Crystal & Symmetry & System & Theory & Electron affinity [eV] & lab value \\
\hline
Sn$_2$Pb$_3$Se$_2$Te$_3$(110) surface & C2/m & 8.3 Å thin film & DFT (LDA) & 4.07 & - \\
Sn$_4$CdTe$_5$(110) surface & I4 & 13.9 Å thin film & mTASK & 3.76 & - \\
Al$_6$PAs$_5$(100) surface & C2 & 12.0 Å thin film & DFT (LDA) & 4.57 & - \\
YS2 & P21/c & (001) surface, 15.4 Å film & DFT (r2SCAN) & 3.96 & - \\
Sb$_4$STe$_5$ & - & 2D slab & DFT (LDA) & 4.55 & - \\
Sr$_3$Si$_2$As$_4$(001) surface & C2/c & 9.3 Å thin film & mBEEF & 2.93 & - \\
IrNaRb$_2$Cl$_6$(11-20) surface & P-3m1 & 7.0 Å thin film & DFT (PBEsol) & 3.11 & - \\
CuScOS(11-20) surface & R-3m & 3.6 Å thin film & HISS & 3.04 & - \\
SrBaCl$_4$(11-20) surface & R-3m & 10.0 Å thin film & DFT (r2SCAN) & 1.05 & - \\
AuLaO(101) surface & P4/nmm & 14.1 Å thin film & r²SCAN+D3(BJ)-ATM & 3.43 & - \\
Al$_2$GaN$_3$(100) surface & I-4m2 & 4.7 Å thin film & r²SCAN+D3(BJ) & 3.55 & - \\
BiSrLi(100) surface & Pnma & 12.1 Å thin film & hybrid DFT (HSE06) & 3.09 & - \\
ScRbCs$_2$F$_6$ & - & (110)-oriented slab, thickness ≈ 13 Å, indices referred to the ordered cell, Cl substituted for the outermost F & DFT (r2SCAN) & 1.95 & - \\
BiInSe$_2$(11-20) surface & R3m & 4.2 Å thin film & DFT (PBEsol) & 3.45 & - \\
SnO(010) surface & P2$_1$2$_1$2$_1$ & 8.2 Å thin film & EV93 & 3.02 & SnO (P4/nmm): electron affinity 3.8 eV (printed film about 4 nm thick, UPS) \\
chalcopyrite CdSiSb$_2$(110) surface & - & 4.5 Å thin film & WC & 4.26 & - \\